Simulation summary

[transition-state theory on optB88-vdW//r2SCAN+rVV10] OH-terminated amorphous SiO2 (4.1 OH nm⁻²), reaction O-H* + Y(MeCp)3 → O-Y(MeCp)2* + MeCpH (Y(MeCp)3 = tris(methylcyclopentadienyl)yttrium) at a full inhibitor layer of (dimethylamino)trimethylsilane (bound by SiMe3(NMe2) + H* → SiC3H9* + C2H7N; 2.8 per nm²), less one molecule per cell,, 1.45 nm² slab cell, gas phase at 10 Pa (remark: not checked against measurements; one patch of a glass that a learned potential made; the slab has a lower form; with estimated vibrations): log10 of the net turnover frequency in s⁻¹ at 150 °C, neglecting competing reactions = 1.8, log10 of the net turnover frequency in s⁻¹ at 250 °C, neglecting competing reactions = 1.0, log10 of the net turnover frequency in s⁻¹ at 350 °C, neglecting competing reactions = 0.3
[transition-state theory on r2SCAN+rVV10] OH-terminated amorphous Al2O3 (7.2 OH nm⁻²), reaction [C2H3O2]* + MoO2(acac)2 → acac* + [C2H3O2]MoO2(acac)* (MoO2(acac)2 = bis(acetylacetonato)dioxomolybdenum) at a full inhibitor layer of acetic acid (bound by AcOH + OH* → C2H3O2* + H2O; 5.4 per nm²), 1.11 nm² slab cell, gas phase at 10 Pa (remark: not checked against measurements; a higher saddle may lie on the way; crowded by its periodic images; from a constrained structure, not a true saddle; one patch of a glass that a learned potential made; the product can fall back, so it assumes a further step that takes 1 s; the reference layer relaxed to a lower form; the slab has a lower form; with estimated vibrations): log10 of the net turnover frequency in s⁻¹ at 150 °C, neglecting competing reactions = -26.2, log10 of the net turnover frequency in s⁻¹ at 250 °C, neglecting competing reactions = -22.1, log10 of the net turnover frequency in s⁻¹ at 350 °C, neglecting competing reactions = -20.7
[transition-state theory on r2SCAN+rVV10] unpassivated, adsorbate-free p(2x2) Si0.5Ge0.5(100) with buckled surface dimers, reaction SiCl4 → SiCl3* + Cl*, 1.22 nm² slab cell, gas phase at 10 Pa (remark: this method missed its lab check on sticking probabilities; a lower path may exist; one random arrangement of the alloy; the product may have a lower form; the saddle covers only part of the step): log10 of the net turnover frequency in s⁻¹ at 250 °C, neglecting competing reactions = -0.1, log10 of the net turnover frequency in s⁻¹ at 350 °C, neglecting competing reactions = 0.1, log10 of the net turnover frequency in s⁻¹ at 450 °C, neglecting competing reactions = 0.1
[transition-state theory on r2SCAN+rVV10] TiN(111) with a complete layer of O on the next layer's N sites and H on every third O, carrying the product of O-H* + WF6 → O-WF5* + HF, reaction WF5* + H2 → WHF4* + HF, 0.93 nm² slab cell, gas phase at 10 Pa (remark: not checked against measurements): log10 of the net turnover frequency in s⁻¹ at 150 °C, neglecting competing reactions = -18.2, log10 of the net turnover frequency in s⁻¹ at 250 °C, neglecting competing reactions = -14.2, log10 of the net turnover frequency in s⁻¹ at 350 °C, neglecting competing reactions = -11.6, log10 of the net turnover frequency in s⁻¹ at 450 °C, neglecting competing reactions = -9.6
[transition-state theory on optB88-vdW//r2SCAN+rVV10] disordered RuO2 layer on Ru(0001), with 3.8 OH per nm² (a model of ruthenium's native oxide), reaction O-[C3H9Si]* + Ru(EtCp)2 → O-Ru(EtCp)* + [C3H9Si]EtCp (Ru(EtCp)2 = bis(ethylcyclopentadienyl)ruthenium) at a full inhibitor layer of (dimethylamino)trimethylsilane (bound by SiMe3(NMe2) + H* → SiC3H9* + C2H7N; 2.5 per nm²), less one molecule per cell,, 1.57 nm² cell, gas at 10 Pa (remark: not checked against measurements; a structure isn't fully relaxed; from a constrained structure, not a true saddle; its electronic state is in doubt; one patch of a glass that a learned potential made; other bonds change too; the final products' energy is unknown; with estimated vibrations): log10 of the net turnover frequency in s⁻¹ at 150 °C, neglecting competing reactions = -30.9, log10 of the net turnover frequency in s⁻¹ at 250 °C, neglecting competing reactions = -25.2, log10 of the net turnover frequency in s⁻¹ at 350 °C, neglecting competing reactions = -21.3
[transition-state theory on optB88-vdW//r2SCAN+rVV10] bare molybdenum(110), reaction C2H5O* → C2H4O + H* at a full inhibitor layer of ethanol (bound by EtOH → C2H5O* + ½ H2; 5.9 per nm²), 1.54 nm² supercell (remark: r2SCAN+rVV10 missed its lab check on layers' densities and losses; the initial surface has a lower form; the loss may only thin the layer; with estimated vibrations): log10 of the net turnover frequency in s⁻¹ at 150 °C, neglecting competing reactions = -1.7, log10 of the net turnover frequency in s⁻¹ at 250 °C, neglecting competing reactions = 1.8, log10 of the net turnover frequency in s⁻¹ at 350 °C, neglecting competing reactions = 4.2, log10 of the net turnover frequency in s⁻¹ at 450 °C, neglecting competing reactions = 5.9
[transition-state theory on r2SCAN+rVV10] OH-terminated amorphous HfO2 (6.7 OH nm⁻²), reaction Hf(NMe2)4 → HfC8H24N4(H)* (in which the surface's O-H bond parts, with what it took from the surface in brackets; Hf(NMe2)4 = tetrakis(dimethylamido)hafnium) at a full inhibitor layer of butanoic acid (bound by nPrCOOH + OH* → C4H7O2* + H2O; 5.0 per nm²), 1.19 nm² slab cell, gas phase at 10 Pa (remark: not checked against measurements; a higher saddle may lie on the way; a product has no bond to the surface, and might desorb; a surface atom is drawn up, over an unknown barrier; an unconfirmed saddle; one patch of a glass that a learned potential made; the product can fall back, so it assumes a further step that takes 1 s; with estimated vibrations): log10 of the net turnover frequency in s⁻¹ at 150 °C, neglecting competing reactions = -50.8, log10 of the net turnover frequency in s⁻¹ at 250 °C, neglecting competing reactions = -45.1, log10 of the net turnover frequency in s⁻¹ at 350 °C, neglecting competing reactions = -41.2
[transition-state theory on HSE06-D3(BJ)//r2SCAN+rVV10] a-Si3N4 slab terminated by NH2 (4.3 nm⁻²) and NH (4.3 nm⁻²), reaction N-H* + Hf(NMe2)4 → N-Hf(NMe2)3* + HNMe2 (Hf(NMe2)4 = tetrakis(dimethylamido)hafnium) at a full inhibitor layer of 1,2-ethanedithiol (bound by ethanedithiol + NH2* → C2H5S2* + NH3; 3.4 per nm²), 1.16 nm² slab cell, gas phase at 10 Pa (remark: not checked against measurements; an unconfirmed saddle; its edge-sharing tetrahedra may be unusually reactive; one patch of a glass that a learned potential made; the reference layer relaxed to a lower form; the separated products may be too high; the slab has a lower form; with estimated vibrations): log10 of the net turnover frequency in s⁻¹ at 150 °C, neglecting competing reactions = -22.6, log10 of the net turnover frequency in s⁻¹ at 250 °C, neglecting competing reactions = -19.6, log10 of the net turnover frequency in s⁻¹ at 350 °C, neglecting competing reactions = -17.5